Calculated properties

[r2SCAN on r2SCAN+rVV10 geometries] bare Rh(111), surface Rh atom (bonded to 9 Rh, and to N of the adsorbate; 0.1 Å above the adsorbate-free surface's top heavy atom) beside the adsorbed product of the step NH3 → NH2* + H* (NH3 dissociates at a bond to H), coverage 1.01 per nm² (remark: the product may have lower forms): atoms-in-molecules (AIM) charge on Rh in the ground state = 0.13 e, final-state Bader charge of Rh, including the core-hole charge = 0.00 e
[r2SCAN+rVV10] hydroxylated m-HfO2(001) at a bridging OH coverage of 7.6 nm⁻², Cl atom (bonded to B; accepting an H bond from O; one of 2 alike) of intact adsorbed BCl3, adsorbed at an areal density of 0.95/nm²: Cl–B bond length = 1.89 Å, H-to-acceptor distance in the hydrogen bond received from oxygen = 2.15 Å, z − z(top heavy atom of the adsorbate-free surface) = 2.2 Å
[harmonic transition-state theory on rev-vdW-DF2] reaction MoH2Cp2* → MoH2(cyclo[CCHCHCHCH])(Cp)* + H* on Mo(321) precovered with 6.6 CO per nm², A = 1.67 nm² (remark: this method missed its lab check on clean surfaces' barriers; the barrier may be too low, as DFT didn't follow the whole path; DFT didn't follow the whole path; may be too fast, as any rise to the separated fragments isn't counted): log10(reaction probability per collision from the gas) at 300 °C, site blocking by the layer ignored = 0.0
[BEEF-vdW on rev-vdW-DF2 geometries] clean Ta-terminated θ-TaN(0001), ordered monolayer of the phosphonic acid C6H7O3P (R-PO(OH)2 → RPO3H* + ½ H2, R = phenyl), molecules packed at 3.84 per nm², 2 to a cell (remark: not checked against measurements): WF of the uncoated surface = 5.25 eV
[HSE] beta-Ga2O3 (C2/m), pair made of Cl replacing O and Li replacing Ga (Cl_O–Li_Ga), charge 0, spin 1/2, on the Ga site with 4 O at a mean 1.84 Å and the O site with 3 Ga at a mean 1.91 Å, about C1 symmetry, nucleus: Li with 3 O at 1.78 to 1.88 Å and 1 Cl at 2.27 Å, part of the defect, 1.88 Å from the atom with the most spin (remark: the sign means little, as η is near 1): e²qQ/h for ⁷Li = -0.31 MHz, quadrupolar asymmetry parameter η_Q = 0.91
[harmonic transition-state theory on optB88-vdW//rev-vdW-DF2] SiCl2F* → SiClF* + Cl* on Si-terminated ZrSi2(021) (c < a < b) (remark: the same calculation in rev-vdW-DF2 missed its lab check on barriers; the saddle has no imaginary mode on a rigid slab; the barrier may be too low, as DFT didn't follow the whole path): log10(k_f/s⁻¹) at 200 °C = 7.6, log10(k_f/s⁻¹) at 300 °C = 8.4, log10(k_f/s⁻¹) at 400 °C = 9.0, 300 °C reverse rate constant per site at unit coverages, log10(k/s⁻¹) = 3.6
[r²SCAN] amorphous phase of In-Ga-Zn-O with 4:1:1 cation stoichiometry, O atom (bonded to 3 In and 1 Ga; 2.73 Å from the defect) at an O vacancy holding two H (charge 0; as two H on metals; the missing O was bonded to 4 In; nearest metals In at 2.1 Å, In at 2.2 Å, In at 2.3 Å, In at 2.4 Å and Ga at 3.2 Å) (remark: not checked against measurements; a learned potential made the glass; with the core hole its sign may differ): initial-state O 1s core-level shift (CLS) from the mean O binding energy in the defect-free film = 0.36 eV, initial-state ΔBE(O 1s) vs. the same atom without the defect = -0.14 eV
[RPBE on rescaled r2SCAN geometries] an extra C atom in amorphous Ti42C17N41, in one cell, at the most stable site, with nearby atoms C 1.32, Ti 2.12, Ti 2.13, Ti 2.14, Ti 2.29 Å away, without zero-point energy (remark: not checked against measurements; a most stable site has a host atom moved to another place, and a lower one may have been missed; a learned potential made the glass): per-atom solution energy at the ground-state site, relative to diamond = 0.52 eV
[harmonic transition-state theory on r2SCAN+rVV10//rev-vdW-DF2] Ni(CH2CHCH2)(CH2CHCH)* → Ni(CH2CHCH2)* + CH2CHCH* on Al-terminated Ni2Al3(10-11) (remark: the same calculation in rev-vdW-DF2 missed its lab check on barriers; the saddle has no imaginary mode on a rigid slab; the barrier may be far too high, as the path may not begin at the reactant's lowest pose): log10(k_f/s⁻¹) at 200 °C = 8.3, log10(k_f/s⁻¹) at 300 °C = 9.2, log10(k_f/s⁻¹) at 400 °C = 9.9, 300 °C reverse rate constant per site at unit coverages, log10(k/s⁻¹) = 8.0
[PW6B95-D3(BJ)//ωB97X-D3(BJ)] gas-phase protolysis Ti(CH3)2Cp2 + N2H4 → Ti(NH2NH)(CH3)Cp2 + CH4 (remark: the same calculation in ωB97M-V missed its lab check on transition metals' reaction enthalpies): Δ_rH(298 K) = -110.5 kJ/mol
[r²SCAN] amorphous phase of In-Ga-Zn-O with 2:3:1 cation stoichiometry, O atom (bonded to 1 In, 1 Ga and 1 Zn; 3.12 Å from the defect) at an O vacancy (charge 0; the missing O was bonded to 1 In and 2 Ga; nearest metals Ga at 1.6 Å, In at 1.7 Å, Ga at 2.8 Å, Ga at 3.2 Å and Ga at 3.6 Å) (remark: such values missed their lab check; a learned potential made the glass; includes a lasting rearrangement of the glass): nuclear quadrupole coupling constant C_Q of ¹⁷O = 5.20 MHz, η_Q = 0.67
[r2SCAN on HSE06 geometries] GaN, pair made of Fe replacing Ga and P replacing N (Fe_Ga–P_N), charge -1, spin 2, about Cs symmetry, nucleus: Ga with 4 N at 1.95 Å, 4.74 Å from the atom with the most spin (remark: the isotropic part lacks core polarization; in a test radical the isotropic part was over 25% off the all-electron value): Fermi contact term for ⁶⁹Ga = 15.5 MHz, Ga-69 dipolar hyperfine constant A_dip (A∥ = A_iso + 2A_dip) = 0.89 MHz
[optB88-vdW//rev-vdW-DF2] the reaction HF* → F* + H* on Ru/Si-terminated CsCl-type RuSi(110) precovered with 14.4 F per nm², 0.97 nm² cell (remark: the same calculation in rev-vdW-DF2 missed its lab check on clean surfaces' barriers; the layer has a lower arrangement that the search missed; the surface itself rearranges; counts from the reactant's rearranged layer; the search may have missed a lower arrangement of the layer; may include a further rebuilding of the surface; the layer is metastable; it binds differently on the clean surface): ΔE_a,app (covered − clean), with gas-phase reference states = 0.90 eV
[rev-vdW-DF2] bilayer of HfSSe (Se-Hf-S from the bottom) on HfSe2 in AbC CaB stacking, site order bottom to top, uppercase = anion, coherently strained layers (remark: not checked against measurements): Δφ (electrostatic potential in vacuum, above minus below) = 47.8 mV
[PBEsol on HSE06 geometries] amorphous SiO2 on amorphous InGaZnO4 (model 2), C on O's site with added F (charge +5; 4.4 Å into the amorphous InGaZnO4 from the interface; nearest its centre are O at 1.6 Å, C at 1.8 Å and F at 1.8 Å) in a stack (remark: atoms' shifts narrowly missed their lab check; one small model of the interface; includes a wider rearrangement of the stack; an unsure alignment; atoms move off their sites): initial-state contribution to the defect-induced Zn 2p binding-energy shift of an atom 2.6 Å from the defect's center = 1.17 eV, initial-state contribution to the defect-induced O 1s binding-energy shift of an atom 2.7 Å from the defect's center = 1.40 eV, initial-state contribution to the defect-induced O 1s binding-energy shift of an atom 2.8 Å from the defect's center = 1.42 eV, initial-state contribution to the defect-induced Ga 2p binding-energy shift of an atom 3.1 Å from the defect's center = 0.97 eV, initial-state O 1s core-level shift (CLS) in binding energy due to the defect for a single atom at 3.4 Å from its centre (lower in value of 2 inequivalent sites there) = 0.12 eV, initial-state ΔBE(O 1s) due to the defect (single atom, higher ΔBE of 2 site types 3.4 Å from defect center) = 0.62 eV
[PBE0-D3(BJ)/SMD//B3LYP-D4] Si–Si bond scission by HF2⁻ in water for the silicon model cluster Si(SiH3)(OH)2–SiH3, associative path, 1 extra explicit water, 1 M etchant (remark: this method missed its lab check; with so few waters the barrier may be far off): overall free-energy barrier ΔG‡ (25 °C, largest climb from the reactants or any earlier minimum) = 58.5 kJ/mol, log10 of the per-bond transition state theory rate in s⁻¹ at 25 °C in 1 M etchant = 2.5